Calculated properties

sulfur interstitial in the subsurface region of Pd(111), 1.7 S atoms/nm², lowest-energy site 2.15–4.3 Å below the surface
functional: rev-vdW-DF2
lowest of the three vibrational frequencies of S (host atoms fixed): 385 cm⁻¹
second lowest of the three S normal-mode frequencies in a rigid host: 386 cm⁻¹
largest of the three sulfur vibration frequencies in the rigid-lattice approximation: 436 cm⁻¹